First-principles data

[r2SCAN meta-GGA] rhombohedral KNi3HgS2 in R-3m: formation enthalpy = -0.52 eV/atom
[HSE06 hybrid DFT] monoclinic MgHF in C2/m: formation enthalpy = -1.91 eV/atom
[r2SCAN+rVV10] Ag2BeCl6 in C2: magnetic moment = 0.00 μB per atom
[HSE06 hybrid DFT] Ra2LuSbO6 in Fm-3m: magnetic moment = 0.00 μB per atom
[DFT (PBEsol)] monoclinic SeO2 in Cc: magnetic moment = 0.00 μB per atom
[Boltzmann equation in PET-OMat, on a structure that the potential relaxed and DFT didn't] orthorhombic Ce2SbON in Cmme, temperature: 300: relative coherence contribution to the lattice thermal conductivity at room temperature (BTE, machine-learned potential) = 3 %, τ_4ph⁻¹/τ_tot⁻¹ for heat-carrying phonons at room temperature (machine-learned potential, Boltzmann equation) = 11 %, phonon mean free path at 50% cumulative lattice thermal conductivity at room temperature (BTE, machine-learning potential) = 15.6 nm
[r2SCAN meta-GGA] tetragonal K2AcNb2O7 in I4/mmm: mean atomic volume = 14.8 Å3/atom
[r2SCAN+rVV10] rhombohedral PbHgF6 in R-3: formation enthalpy = -1.93 eV/atom
[r2SCAN meta-GGA] NaMgBN2 in P4/nmm: electronic dielectric constant = 2.86, lowest optical phonon frequency at Γ = -29 1/cm, top of the phonon spectrum at Γ with the LO–TO correction applied = 1852 1/cm
[r2SCAN+rVV10] hexagonal La3ZrSb5 in P63/mcm: formation enthalpy = -1.25 eV/atom
[r2SCAN meta-GGA] tetragonal LaBi2O4I in P4/mmm: ε_static (polaron model input) = 34.1
[r2SCAN meta-GGA] ZrP in P63/mmc: formation enthalpy = -1.45 eV/atom